Task: estimate the SevenNet-l3i5 (machine-learned potential) result for ZrTiAs2 in P-3m1 (remark: without LO-TO splitting).
Answer: highest-frequency Γ mode without LO–TO splitting 243 cm-1

Q: What does PBEsol give for La3NTeSe in P21/m (remark: without LO-TO splitting)?
A: The highest-frequency Γ mode without LO–TO splitting is 514 cm-1.